Simulation summary

compound & symmetry & case & theory & result & lab value \\
\hline
ordered Rb1.5K0.5PdTeO5 & #59 & - & r2SCAN & mass density 5.55 g/cm³; E_hull (compound itself excluded from the hull) 0 meV/atom; cohesive energy per atom 3.78 eV/atom & - \\
Hf2TaMoC4 & R-3m & - & r2SCAN & mass density 12.30 g/cm³; E_hull (compound itself excluded from the hull) 63 meV/atom; cohesive energy per atom 7.83 eV/atom; total DOS at the Fermi energy 0.35 per eV per atom & - \\
Hg3Re4Nb4Ti4 & #139 & - & r2SCAN & mass density 12.29 g/cm³; E_hull (compound itself excluded from the hull) 21 meV/atom; cohesive energy per atom 5.34 eV/atom; total DOS at the Fermi energy 0.43 per eV per atom & - \\
Li4Ge & #87 & - & r²SCAN+rVV10 & mass density 2.14 g/cm³; E_hull (compound itself excluded from the hull) 12 meV/atom; cohesive energy per atom 2.43 eV/atom; total DOS at the Fermi energy 0.12 per eV per atom & - \\
Bi2Nb4Ta9Ba & #129 & spin polarisation off & r2SCAN & mass density 11.67 g/cm³; cohesive energy per atom 6.56 eV/atom; total DOS at the Fermi energy 1.044 per eV per atom & - \\
S12CO2 & #166 & - & r²SCAN+rVV10 & mass density 1.92 g/cm³; E_hull (compound itself excluded from the hull) 24 meV/atom; cohesive energy per atom 3.61 eV/atom & - \\
ZrAg4O5 & #12 & - & r2SCAN & mass density 6.47 g/cm³; E_hull (compound itself excluded from the hull) 81 meV/atom; cohesive energy per atom 4.27 eV/atom; total DOS at the Fermi energy 0.12 per eV per atom & - \\
SrCN2 & #194 & - & r2SCAN & mass density 3.08 g/cm³; E_hull (compound itself excluded from the hull) -412 meV/atom; cohesive energy per atom 5.72 eV/atom & - \\
RbIn9As8Te2 & I-4m2 & - & r²SCAN+rVV10 & mass density 5.48 g/cm³; E_hull (compound itself excluded from the hull) 11 meV/atom; cohesive energy per atom 3.16 eV/atom & - \\
Pt2Ni4W2V & #71 & - & r2SCAN & mass density 14.95 g/cm³; E_hull (compound itself excluded from the hull) 42 meV/atom; cohesive energy per atom 5.84 eV/atom; total DOS at the Fermi energy 0.63 per eV per atom & - \\
Bi2O3 & P1 & - & r2SCAN & mass density 9.16 g/cm³; E_hull (compound itself excluded from the hull) 19 meV/atom; cohesive energy per atom 3.88 eV/atom & Bi2O3 (P21/c): cohesive energy 1735.6 kJ/mol (298.15 K, enthalpy of atomisation at 298 K); Bi2O3 (bismite, P21/c): density 9 g/cm³ \\
B2O3 & Pc & - & r2SCAN & mass density 1.72 g/cm³; E_hull (compound itself excluded from the hull) 38 meV/atom; cohesive energy per atom 6.69 eV/atom & B2O3 (amorphous): density 1.844 g/cm³ (291 to 298 K); B2O3 (phase not stated): cohesive energy 6.467 eV per atom (heats of formation) \\
GeSi35C36 & #156 & - & r2SCAN & mass density 3.30 g/cm³; E_hull (compound itself excluded from the hull) 30 meV/atom; cohesive energy per atom 6.39 eV/atom & - \\
GaHg2LiS4 & #31 & - & r2SCAN & mass density 5.50 g/cm³; E_hull (compound itself excluded from the hull) 17 meV/atom; cohesive energy per atom 2.84 eV/atom & - \\
MgCa3Se4 & #221 & - & r²SCAN+rVV10 & mass density 3.89 g/cm³; E_hull (compound itself excluded from the hull) 45 meV/atom; cohesive energy per atom 4.48 eV/atom & - \\
Ta4Ti2CaN10 & #8 & - & r2SCAN & mass density 8.07 g/cm³; E_hull (compound itself excluded from the hull) 29 meV/atom & - \\
Hf6Ge7Se7 & #13 & - & r²SCAN+rVV10 & mass density 9.13 g/cm³; E_hull (compound itself excluded from the hull) 87 meV/atom; cohesive energy per atom 5.33 eV/atom; total DOS at the Fermi energy 0.23 per eV per atom & - \\
NaLi3Rh2O6 & C2/m & - & r2SCAN & mass density 5.03 g/cm³; E_hull (compound itself excluded from the hull) 15 meV/atom; cohesive energy per atom 4.34 eV/atom; total DOS at the Fermi energy 0.30 per eV per atom & - \\
pseudocubic Si3P4 & P-43m & - & r2SCAN & mass density 2.64 g/cm³; cohesive energy per atom 4.08 eV/atom & - \\
Hf4AsN4Te & #187 & - & r2SCAN & mass density 10.26 g/cm³; cohesive energy per atom 6.57 eV/atom; total DOS at the Fermi energy 0.14 per eV per atom & - \\
CuPt14Ge & #12 & spin polarisation off & r2SCAN & mass density 19.76 g/cm³; cohesive energy per atom 5.54 eV/atom; total DOS at the Fermi energy 1.277 per eV per atom & - \\
Rh2Rb3I9 & #176 & - & vdW-DF-cx & mass density 5.08 g/cm³; E_hull (compound itself excluded from the hull) 18 meV/atom & - \\
TiMoC2 & R-3m & - & PBEsol & mass density 7.03 g/cm³; E_hull (compound itself excluded from the hull) 51 meV/atom; total DOS at the Fermi energy 0.30 per eV per atom & - \\
MgHg2Cd8ReS12 & P1 & - & r²SCAN+rVV10 & mass density 5.33 g/cm³; E_hull (compound itself excluded from the hull) 190 meV/atom; cohesive energy per atom 3.03 eV/atom; total DOS at the Fermi energy 0.11 per eV per atom & - \\
Nb12Ta7N20 & #187 & - & r2SCAN & mass density 10.53 g/cm³; E_hull (compound itself excluded from the hull) 67 meV/atom; total DOS at the Fermi energy 0.14 per eV per atom & - \\
Cd4Al6O13 & Iba2 & - & r2SCAN & mass density 5.60 g/cm³; E_hull (compound itself excluded from the hull) 132 meV/atom; cohesive energy per atom 5.19 eV/atom & - \\
Ti5Tl2O11 & #12 & - & r²SCAN+U+rVV10 & mass density 5.49 g/cm³; E_hull (compound itself excluded from the hull) 26 meV/atom & - \\
WTa7Li7O24 & #146 & - & r2SCAN & mass density 7.45 g/cm³; E_hull (compound itself excluded from the hull) 5 meV/atom; cohesive energy per atom 6.54 eV/atom & - \\
Pa4Tc7Ge6 & Im-3m & - & PBEsol & mass density 11.79 g/cm³; total DOS at the Fermi energy 0.61 per eV per atom & - \\
AuCuBa & #194 & - & r²SCAN+rVV10 & mass density 8.50 g/cm³; E_hull (compound itself excluded from the hull) 70 meV/atom; cohesive energy per atom 3.82 eV/atom; total DOS at the Fermi energy 0.36 per eV per atom & - \\
Ba2Mg14Pt8Cu21 & P-3m1 & - & r2SCAN & mass density 7.93 g/cm³; E_hull (compound itself excluded from the hull) 28 meV/atom; cohesive energy per atom 3.83 eV/atom; total DOS at the Fermi energy 0.33 per eV per atom & - \\
FeOF & #65 & - & r²SCAN+U & mass density 4.56 g/cm³; E_hull (compound itself excluded from the hull) 69 meV/atom & FeOF (rutile, P42/mnm): density 4.58 g/cm³ (X-ray density, X-ray cell) \\